Calculated properties

Crystal  Space group  Theory  Remark  Result  experiment
LiMoN2H3  No. 187  HSE06  -  computed smallest valence-to-conduction band separation at the same k-point 2.38 eV  -
CaAg2O4  No. 88  HSE06  -  average volume per atom 12.7 Å^3/atom  -
Ba(SeH)2  P-1  r2SCAN+rVV10  -  formation enthalpy -0.97 eV atom⁻¹  -
YNi2Si2  No. 139  r²SCAN  -  chroma in the L*a*b* color space 16; lightness L* 78; CIELAB red–green component 3; b* 16; minimum plasma frequency over polarization directions 4.13 eV; integrated solar absorptance A_sol of an optically flat surface 38 %  -
Fe3Pt2Al  No. 65  r2SCAN+rVV10, from the Fermi surface  -  ⟨ωp⟩ 5.85 eV  -
CsAu3  R-3m  r2SCAN, for the best-conducting or the mean polarisation  -  photon energy at which the interband ε2 reaches 1 for the best-conducting or the mean polarization 1.55 eV  -
K2ZnSn2Se6  No. 130  r2SCAN+rVV10  -  crystal density 4.37 g/cm3; energy relative to competing phases 0 meV atom⁻¹; energy of cohesion 3.28 eV atom⁻¹  K2ZnSn2Se6 (tetragonal): density 4.366 g/cm³ (X-ray density)
GaAl2AsSe3  No. 25  r2SCAN+rVV10  -  average volume per atom 24.2 Å^3/atom  -
CuBe2BS4  I-42m  HSE06  -  computed Eg 3.37 eV  -
CoB  Pnma  r²SCAN  -  plasmonic quality factor −ε1/ε2 at 450 nm 0.22; R at 450 nm 51 %; difference in %R between polarizations (λ = 450 nm) 18 points  -
BaPdTe  P-6m2  r2SCAN+rVV10  -  computed Eg 0.00 eV  -
CsC8 (cesium graphite)  No. 191  r²SCAN  -  average volume per atom 14.3 Å^3/atom  -
BaBiO3 (barium bismuthate)  No. 221  r2SCAN+rVV10  -  crystal density 7.93 g/cm3; energy relative to competing phases 28 meV atom⁻¹; energy of cohesion 4.71 eV atom⁻¹; D(EF) 0.16 per eV per atom  BaBiO3 (orthorhombic): density 7.88 g/cm³
Ba4SnW2O12  R-3m  PBEsol  -  crystal density 7.71 g/cm3  -
NaAg2HS2  No. 156  PET-MAD, harmonic (on a structure that the potential relaxed and DFT didn't)  -  MLIP-predicted lowest ω_opt(Γ) (< 0 if imaginary) 29 1/cm; highest zone-centre mode wavenumber from an ML force field neglecting LO/TO splitting 2385 1/cm; minimum phonon frequency over cell-doubling q-points with a machine-learned interatomic potential (negative values denote imaginary frequencies) -10 1/cm; MLIP minimum phonon frequency ω_min (negative if imaginary, otherwise 0) -10 1/cm; MLIP maximum phonon frequency 2405 1/cm  -
TaNb2O3  No. 131  r²SCAN  -  average volume per atom 12.5 Å^3/atom  -
Hf2TiS6  No. 162  r²SCAN  -  electronic contribution to the dielectric constant 9.49  -
CsPb2ClF4  No. 166  HSE06  -  computed Eg 4.59 eV  -
RbCr3As3  No. 11  r²SCAN  -  net magnetic moment μ 0.34 μB per atom  -
Rb2KYF6  No. 148  TASK  -  computed energy difference ΔEg between the smallest direct and fundamental band gaps in TASK 0.06 eV  -
KVO2F2  No. 11  the Bethe-Salpeter equation (on r2SCAN's bands)  -  total oscillator strength of the lowest bright exciton 2.90 per nm³; exciton singlet–triplet splitting 120.1 meV; f_osc (first bright exciton, optimal polarization) 8.7 per nm³; lowest singlet exciton binding energy from the Bethe–Salpeter equation 1.878 eV; energy of the first bright exciton relative to the lowest singlet exciton 0.000 meV  -
LiRh2P  No. 225  a learned potential, at 300 K with vibrations, on a structure that the potential relaxed and DFT didn't  -  V(300 K) from an ML potential including phonons 11.67 Å^3/atom  -
KNbN2  Pna21  AMSET (r2SCAN's bands fitted to HSE06's, with spin-orbit coupling)  -  μh (p = 10¹⁹ cm⁻³, 300 K, AMSET) 30 cm²/(V s); inverse hole lifetime due to polar phonons in the impurity-free crystal at 300 K 33.2 per ps; Fröhlich scattering fraction for holes in the impurity-free crystal at 300 K 90 %  -
Nb2CSb2  P-3m1  r2SCAN+rVV10  -  degree of current spin polarization (negative when minority-spin dominated) 0.0 %; √⟨v_F²⟩ 6.69 10⁵ m/s; minimum plasma energy ħω_p over all directions 1.42 eV; resistivity–MFP product 14.8 10⁻¹⁶ Ω m²; resistivity × electron MFP, best axis 10.2 10⁻¹⁶ Ω m²; highest ρλ among the transport axes 144.8 10⁻¹⁶ Ω m²  -
Ba3Ni4P4H2  No. 139  r²SCAN  -  √⟨v_F²⟩ 3.43 10⁵ m/s; intermediate-to-minimum plasma frequency ratio 3.0  -
DyCd2In  P4/mmm  PBEsol, at 300 K with vibrations  -  finite-temperature volume V at 300 K (DFT-PBEsol, vibrations included) 23.20 Å^3/atom  -
Li3NiMoO5  No. 2  r2SCAN+U  -  computed smallest valence-to-conduction band separation at the same k-point 1.84 eV  -
PbBI5  No. 85  r2SCAN+rVV10  -  formation enthalpy -0.28 eV atom⁻¹  -
KReO4(CO2)  No. 5  r²SCAN  -  computed Eg 4.90 eV  -
AgAlSiTe4  I-4  r2SCAN+rVV10  -  formation enthalpy -0.27 eV atom⁻¹  -
C15 Au2Pb  -  HSE06 with spin-orbit coupling  -  energy gap Eg from HSE06 with spin-orbit interaction 0.00 eV; signed inversion gap at the HSE06 level (positive if normal, negative if inverted) -2.26 eV  -
ZnBeBr7Cl  C2/c  r2SCAN+rVV10  without LO-TO splitting  maximum zone-center phonon frequency (no LO-TO splitting) 606 1/cm  -